RPBE predicts that a single B adatom on Ru(0001) (remark: not checked against measurements) has an E_ads (vs. isolated atom, negative = bound) of -6.002 eV.
GGA-PBEsol gives an Cu adatom on Cu(111) (remark: the same calculation in r2SCAN+rVV10 missed its lab check on metal adatoms) an E_ads (vs. isolated atom, negative = bound) of -3.116 eV.
rev-vdW-DF2 predicts that a lone Ir adatom on W(110) with 0.5 ML of O preadsorbed at threefold hollows in a (2×1) pattern (remark: the same calculation in r2SCAN+rVV10 missed its lab check on metal adatoms) has an E_ads (vs. isolated atom, negative = bound) of -6.972 eV.
r2SCAN+rVV10 predicts that a single Cu atom on pristine α-Al2O3(0001) (remark: this method missed its lab check on metal adatoms) has an E_ads (vs. isolated atom, negative = bound) of -1.406 eV.